Calculated properties

Cu$_{3}$In$_{3}$O$_{8}$ (P2$_{1}$/c) was studied in r2SCAN meta-GGA, where its electron occupation of the 2p subshell per oxygen atom equals 5.0 and its VBM-referenced center of mass of the occupied O 2p partial DOS equals -3.48 eV.
BaDy$_{2}$CuO$_{5}$ (Pnma) was studied in r²SCAN+U, where its electron occupation of the 2p subshell per oxygen atom equals 5.1 and its VBM-referenced center of mass of the occupied O 2p partial DOS equals -1.92 eV.
Within r²SCAN+rVV10, C$_{26}$H$_{32}$Cl$_{4}$N$_{4}$O$_{2}$Pt (P$\bar{1}$) is found to have an electron occupation of the 2p subshell per nitrogen atom of 3.3, a VBM-referenced center of mass of the occupied N 2p partial DOS of -5.11 eV, an electron occupation of the 1s subshell per hydrogen atom of 0.7, a VBM-referenced center of mass of the occupied H 1s partial DOS of -4.84 eV, an electron occupation of the 5d subshell per platinum atom of 7.9 and a VBM-referenced center of mass of the occupied Pt 5d partial DOS of -4.27 eV.
Within r2SCAN meta-GGA, Ag$_{2}$Ga$_{4}$Al (R$\bar{3}$m) is found to have an electron occupation of the 4d subshell per silver atom of 9.8, an occupied Ag 4d band center relative to the Fermi level of -5.49 eV, an electron occupation of the 4s subshell per gallium atom of 1.2, an occupied Ga 4s band center relative to the Fermi level of -5.87 eV, an electron occupation of the 4p subshell per gallium atom of 2.1 and an occupied Ga 4p band center relative to the Fermi level of -4.22 eV.
Y$_{2}$IrAl$_{7}$Ge$_{4}$ (P$\bar{4}$2$_{1}$m) was studied in r2SCAN meta-GGA, where its electron occupation of the 4s subshell per germanium atom equals 1.3, its occupied Ge 4s band center relative to the Fermi level equals -8.88 eV, its electron occupation of the 4p subshell per germanium atom equals 3.1 and its occupied Ge 4p band center relative to the Fermi level equals -3.17 eV.
Within r2SCAN meta-GGA, Ti$_{3}$Ta$_{2}$Mn$_{3}$ (Immm) is found to have an electron occupation of the 3d subshell per titanium atom of 2.9, an occupied Ti 3d band center relative to the Fermi level of -1.61 eV, an electron occupation of the 5d subshell per tantalum atom of 4.2, an occupied Ta 5d band center relative to the Fermi level of -2.00 eV, an electron occupation of the 3d subshell per manganese atom of 5.8 and an occupied Mn 3d band center relative to the Fermi level of -2.14 eV.
Within r²SCAN+U, Na2CeCo3F12 (R-3m) is found to have an electron occupation of the 2p subshell per fluorine atom of 5.6 and a VBM-referenced center of mass of the occupied F 2p partial DOS of -3.49 eV.
Within r2SCAN meta-GGA, Sc$_{11}$Fe$_{4}$In$_{9}$ (Cmmm) is found to have an electron occupation of the 3d subshell per scandium atom of 1.9, an occupied Sc 3d band center relative to the Fermi level of -1.54 eV, an electron occupation of the 3d subshell per iron atom of 6.9, an occupied Fe 3d band center relative to the Fermi level of -1.83 eV, an electron occupation of the 5s subshell per indium atom of 1.2 and an occupied In 5s band center relative to the Fermi level of -5.96 eV.
CaBi (P4/mmm) was studied in r²SCAN+rVV10, where its electron occupation of the 6s subshell per bismuth atom equals 1.9, its occupied Bi 6s band center relative to the Fermi level equals -10.92 eV, its electron occupation of the 6p subshell per bismuth atom equals 4.3 and its occupied Bi 6p band center relative to the Fermi level equals -2.45 eV.
CuFeAtO$_{6}$ (P4$_{2}$nm) was studied in r²SCAN+U, where its electron occupation of the 2p subshell per oxygen atom equals 5.0 and its occupied O 2p band center relative to the Fermi level equals -3.29 eV.
CaYMn$_{2}$O$_{6}$ (Pmc2$_{1}$) was studied in r²SCAN+U, where its electron occupation of the 4d subshell per yttrium atom equals 1.1, its occupied Y 4d band center relative to the Fermi level equals -4.35 eV, its electron occupation of the 3d subshell per manganese atom equals 4.9, its occupied Mn 3d band center relative to the Fermi level equals -4.68 eV, its electron occupation of the 2p subshell per oxygen atom equals 5.1 and its occupied O 2p band center relative to the Fermi level equals -3.81 eV.
WO$_{2}$(SeO$_{3}$) (Cc) was studied in r2SCAN meta-GGA, where its electron occupation of the 5d subshell per tungsten atom equals 3.1, its VBM-referenced center of mass of the occupied W 5d partial DOS equals -4.25 eV, its electron occupation of the 4p subshell per selenium atom equals 2.0, its VBM-referenced center of mass of the occupied Se 4p partial DOS equals -4.80 eV, its electron occupation of the 2p subshell per oxygen atom equals 4.8 and its VBM-referenced center of mass of the occupied O 2p partial DOS equals -2.65 eV.
Within r2SCAN meta-GGA, Na$_{4}$PaU$_{3}$N$_{8}$ (R$\bar{3}$m) is found to have an electron occupation of the 5f subshell per uranium atom of 2.7, a VBM-referenced center of mass of the occupied U 5f partial DOS of -1.61 eV, an electron occupation of the 2p subshell per nitrogen atom of 3.9 and a VBM-referenced center of mass of the occupied N 2p partial DOS of -2.97 eV.
SrGa2PaI8 (P2/m) was studied in r²SCAN+rVV10, where its electron occupation of the 4s subshell per gallium atom equals 1.9, its VBM-referenced center of mass of the occupied Ga 4s partial DOS equals -3.83 eV, its electron occupation of the 4p subshell per gallium atom equals 1.1, its electron occupation of the 6d subshell per protactinium atom equals 2.4, its electron occupation of the 5f subshell per protactinium atom equals 1.8 and its VBM-referenced center of mass of the occupied Pa 5f partial DOS equals -0.84 eV.
Ca$_{2}$Ir$_{4}$Ge$_{3}$Si (P$\bar{4}$m2) was studied in r2SCAN meta-GGA, where its electron occupation of the 3p subshell per silicon atom equals 2.8 and its occupied Si 3p band center relative to the Fermi level equals -4.19 eV.
Within r²SCAN+rVV10, Sr(H$_{2}$PO$_{4}$)$_{2}$ (P1) is found to have an electron occupation of the 1s subshell per hydrogen atom of 0.4, a VBM-referenced center of mass of the occupied H 1s partial DOS of -7.34 eV, an electron occupation of the 3p subshell per phosphorus atom of 1.1, a VBM-referenced center of mass of the occupied P 3p partial DOS of -4.97 eV, an electron occupation of the 2p subshell per oxygen atom of 5.0 and a VBM-referenced center of mass of the occupied O 2p partial DOS of -2.72 eV.
Within r²SCAN+rVV10, BaBi$_{2}$As$_{2}$ (R$\bar{3}$m) is found to have an electron occupation of the 4s subshell per arsenic atom of 1.8, an occupied As 4s band center relative to the Fermi level of -10.77 eV, an electron occupation of the 4p subshell per arsenic atom of 4.0 and an occupied As 4p band center relative to the Fermi level of -2.86 eV.
La$_{2}$SnO$_{2}$ (I4/mmm) was studied in r2SCAN meta-GGA, where its electron occupation of the 5p subshell per tin atom equals 2.9, its occupied Sn 5p band center relative to the Fermi level equals -0.72 eV, its electron occupation of the 2p subshell per oxygen atom equals 4.6 and its occupied O 2p band center relative to the Fermi level equals -3.86 eV.
Zr4RhPd (P4/mcc) was studied in r2SCAN meta-GGA, where its electron occupation of the 4d subshell per zirconium atom equals 3.0, its occupied Zr 4d band center relative to the Fermi level equals -1.59 eV, its electron occupation of the 4d subshell per rhodium atom equals 8.3, its occupied Rh 4d band center relative to the Fermi level equals -3.17 eV, its electron occupation of the 4d subshell per palladium atom equals 9.2 and its occupied Pd 4d band center relative to the Fermi level equals -3.95 eV.
YNi4Sn (F-43m) was studied in r2SCAN meta-GGA, where its electron occupation of the 4d subshell per yttrium atom equals 2.5, its occupied Y 4d band center relative to the Fermi level equals -3.10 eV, its electron occupation of the 3d subshell per nickel atom equals 8.9, its occupied Ni 3d band center relative to the Fermi level equals -1.87 eV, its electron occupation of the 5s subshell per tin atom equals 1.4 and its occupied Sn 5s band center relative to the Fermi level equals -8.40 eV.
Within r2SCAN meta-GGA, SrLaIr (P2$_{1}$/m) is found to have an electron occupation of the 5d subshell per lanthanum atom of 2.2, an occupied La 5d band center relative to the Fermi level of -2.14 eV, an electron occupation of the 4f subshell per lanthanum atom of 0.2, an occupied La 4f band center relative to the Fermi level of -2.04 eV, an electron occupation of the 5d subshell per iridium atom of 8.3 and an occupied Ir 5d band center relative to the Fermi level of -2.20 eV.
Within r2SCAN meta-GGA, MgNi$_{2}$Pd$_{8}$ (P$\bar{1}$) is found to have an electron occupation of the 3d subshell per nickel atom of 8.6, an occupied Ni 3d band center relative to the Fermi level of -2.23 eV, an electron occupation of the 4d subshell per palladium atom of 9.4 and an occupied Pd 4d band center relative to the Fermi level of -2.67 eV.
Within r2SCAN meta-GGA, NbFeAs (Pnma) is found to have an electron occupation of the 4p subshell per arsenic atom of 3.7 and an occupied As 4p band center relative to the Fermi level of -5.45 eV.
Within r2SCAN meta-GGA, Mg3ZrCd4 (P4/mmm) is found to have an electron occupation of the 4d subshell per zirconium atom of 4.0, an occupied Zr 4d band center relative to the Fermi level of -1.63 eV, an electron occupation of the 4d subshell per cadmium atom of 10 and an occupied Cd 4d band center relative to the Fermi level of -9.37 eV.